Formula  Symmetry  System  Functional  Remark  Result
monoclinic ordered Hf0.5Zr0.5O2  Pc, #7  Ga_Hf–Y_Zr center, ordered alloy  PBE0  Ga_Hf–Y_Zr(-4) can rearrange into a lower defect; some electrons of Ga_Hf–Y_Zr(-4) may be the host's own; the host may rearrange around Ga_Hf–Y_Zr(-4); some electrons of Ga_Hf(-3) may be the host's own; the host may rearrange around Ga_Hf(-3)  binding energy (positive if they attract) (Ga_Hf(-3) + Y_Zr(-1) → Ga_Hf–Y_Zr(-4)) -0.40 eV
α-quartz SiO2  P3221, #154  Mg_Si–P_Si center  hybrid DFT (HSE06)  the host may rearrange around Mg_Si–P_Si(+2); the host may rearrange around Mg_Si(+1); a lower state of Mg_Si(+1) may be missing  binding energy (positive if they attract) (Fermi level at the valence band's top) 0.50 eV